Compound  Case  Theory  Remark  Energy of the final state relative to the neutral passivated site alone and a hole at the valence edge of Si0.5Ge0.5 [eV]
a Ge dangling bond (backed by two Si and one Ge) near the interface of SiO2 on relaxed Si0.5Ge0.5(001)  0.9 Å into the Si0.5Ge0.5 from interface 1, total charge +1, reaction: Ge-H → bare Ge + H in a nearby bond  r2SCAN  one path at one site in one model; the products have a lower arrangement; the same calculation in HSE06 missed its lab check  2.29